{"compound": "triclinic Ba16Mn7SnI48", "space_group": "P-1", "method": "r2SCAN+U+rVV10", "D_calc [g cm⁻³]": 5.04, "energy relative to competing phases [meV per atom]": 5}